DFT results

Calculations on TiZr3Nb2N6 (space group P-6m2) with PET-MAD-S 1.6 (machine-learned potential) yield an arithmetic mean of the Voigt and Reuss shear moduli of 176.8 GPa, a Hill Young's modulus EH of 426.4 GPa, a C11 of 487.2 GPa, a C12 of 130.1 GPa, a C13 of 94.06 GPa and a C33 of 563.8 GPa.
Calculations on AlAs (space group Pa-3) with HSE03 yield a computed band-gap energy of 0.9 eV. Experimentally, AlAs (cubic, F-43m) has a band gap of 2.16 eV (indirect).
Calculations on HfTiSi (space group I4/mmm) with PBEsol yield a min. optical phonon freq. at Γ (imag. as negative) of 105.9 1/cm.
With HSE06, we obtain for Lu2Y2GaN5 (space group R-3m) a compression modulus of 184 GPa.